Computed values

Calculations on orthorhombic potassium plutonium chloride K₂PuCl₅ in Pnma with r²SCAN+U yield a Pu atomic magnetic moment μ(Pu) of 4.73 Bohr magnetons.